First-principles data

We ran PBEsol on a neutral Cu interstitial defect in Y6VO12 in R-3 (supercell of 38 atoms) (remark: doubtful) and found that its density of electronic states g(E) within roughly 0.4 eV on either side of the Fermi level is 0.081 states/eV per atom and its net magnetic moment of the simulation cell (spin only) is 1 Bohr magnetons.
When MgZrPd in P31m is calculated with r2SCAN (remark: doubtful: the average over energy may be far from the value at the Fermi level itself, and can even change the other way), the density of electronic states g(E) within roughly 0.4 eV on either side of the Fermi level is 0.794 states/eV per atom.
When Pb incorporated on the Ge sublattice in La4GeAs2 in I-42d (1-in-4 replacement) is calculated with HSE12, the density of electronic states g(E) within roughly 0.4 eV on either side of the Fermi level is 0.604 states/eV per atom.
When Cl incorporated on the S sublattice in HfZrCS in P63mc (1-in-8 replacement) is calculated with PBEsol, the density of electronic states g(E) within roughly 0.4 eV on either side of the Fermi level is 0.246 states/eV per atom.